r²SCAN predicts that the neutral point defect $\mathrm{V_{Ga}}$ (site 2 of 2) in CrGa$_2$AlO$_6$ (R3, no. 146) (cell size N$_{atoms}$ = 40) has an average outward relaxation of the first-neighbor shell around the defect of 0.158 Å and a largest atomic shift in the host crystal of 0.216 Å.

PBEsol gives the (10$\bar{1}$0) TiRhP surface (P$\bar{6}$2m, no. 189) (thickness t = 21.5 Å) a surface energy per unit area of 2.55 J/m².

PBEsol gives the (100) MgLaY surface (I4mm, no. 107) (thickness t = 3.7 Å) an electronic density of states near the Fermi level (within about 0.2 eV) of 2.300 states/eV per atom.

SG4 gives the point defect $\mathrm{Cd_{Al}}$ (next to 2 Ag and 10 Al) in Ag$_5$Al$_6$ (C2/m, no. 12) (sublattice concentration 1/18) an electronic density of states near the Fermi level (within about 0.4 eV) of 0.310 states/eV per atom.

r²SCAN gives Ti$_5$Mo (P$\bar{1}$, no. 2) a formation energy per atom of -0.03 eV per atom.

r²SCAN predicts that the neutral point defect $\mathrm{V_{Ga}}$ (site 3 of 4) in ordered Ga$_{0.5}$Al$_{0.5}$P$_{0.875}$As$_{0.125}$ (P1, no. 1) (cell size N$_{atoms}$ = 32) has an average outward relaxation of the first-neighbor shell around the defect of -0.022 Å and a largest atomic shift in the host crystal of 0.112 Å.

r²SCAN predicts that the point defect $\mathrm{Ag_{Pd}}$ (next to 7 In, 6 Pd and 1 Zn) in Pd$_6$ZnIn$_5$ (C2/m, no. 12) (sublattice concentration 1/12) has an electronic density of states near the Fermi level (within about 0.4 eV) of 0.301 states/eV per atom.

PBEsol gives ordered LiTa$_{2.5}$Nb$_{0.5}$O$_8$ (Pc, no. 7) a mean high-frequency relative permittivity of 5.219 and a mean long-wavelength refractive index of 2.284.

r2SCAN+D3(BJ) gives beta-Mn-type Mo$_3$Al$_2$C a formation energy per atom of -0.23 eV per atom.

r²SCAN gives the neutral point defect $\mathrm{V_{Cu}}$ (4-fold site) in MnCu$_2$O$_5$ (C2/m, no. 12) (cell size N$_{atoms}$ = 32) an average outward relaxation of the first-neighbor shell around the defect of 0.121 Å and a largest atomic shift in the host crystal of 0.263 Å.

PBEsol predicts that a sheet of MoTlOCl4 has a largest atomic spin magnetic moment of 0.434 μB.

HSE06 predicts that the neutral point defect $\mathrm{Ir_{Sb}}$ in IrBiSb (P$\bar{1}$, no. 2) (pure-element reservoirs, 36-atom supercell) has a formation energy of 3.74 eV.

vdW-DF predicts that ordered Cs$_{0.5}$Rb$_{0.5}$CaH$_3$ (Fm$\bar{3}$m, no. 225) has a formation energy per atom of -0.62 eV per atom.

HSE06 gives the (100) surface of Cd5STe4 (I-4m2) (9.0 Å film) a mean NN distance of 2.706 Å, a film thickness (nucleus to nucleus) of 8.021 Å and a smallest interatomic separation of 2.494 Å.

HSE06 gives Ni substituting for Si (site 3 of 3) in HP2-SiS2 (P21/c) (1 in 12) a unit cell dimension a of 7.564 Å, a cell parameter along the b axis of 7.750 Å, a cell length c of 14.95 Å, an average of the 4 shortest interatomic distances from the doping site of 2.138 Å and an atomic volume change ΔΩ/Ω$_0$ of 2.246 %.

HSE06 predicts that the (11$\bar{2}$0) La$_3$ZnIn$_2$ surface (P$\bar{3}$m1, no. 164) (thickness t = 8.1 Å) has a work function of 3.36 eV.

HSE06 predicts that WAl$_3$ (C2/m, no. 12) has an electronic density of states near the Fermi level (within about 0.4 eV) of 0.113 states/eV per atom.

r²SCAN predicts that the (100) Cu$_2$GeSe$_2$Te surface (Imm2, no. 44) (thickness t = 6.1 Å) has a work function of 5.31 eV.

LDA predicts that Ag$_5$Au$_3$ (Pmm2, no. 25) (remark: doubtful: it includes the strain energy of another functional's geometry) has a formation energy per atom of -0.01 eV per atom.

PBEsol gives NaLiBe2P2 (P-3m1) a V/N of 15.1 Å³ per atom.

r²SCAN gives the neutral point defect $\mathrm{V_{P}}$ in Y$_8$GaP$_3$Se$_4$ (R$\bar{3}$m, no. 166) (cell size N$_{atoms}$ = 32) an average outward relaxation of the first-neighbor shell around the defect of 0.046 Å and a largest atomic shift in the host crystal of 0.058 Å.

HSE06 gives the (11$\bar{2}$0) Lu$_2$O$_2$Se surface (P$\bar{3}$m1, no. 164) (thickness t = 7.4 Å) a mean NN distance of 2.284 Å, a film thickness (nucleus to nucleus) of 6.105 Å and a smallest interatomic separation of 2.124 Å.

PBEsol gives the (001) Ti$_2$Rh surface (I4/mmm, no. 139) (thickness t = 9.7 Å) a work function of 4.16 eV.

r²SCAN predicts that La$_6$Au$_3$Cd$_2$Cu$_{10}$Sn$_9$ (P2, no. 3) (pair in the far arrangement) has a minimum distance between the two cadmium atoms of 6.347 Å.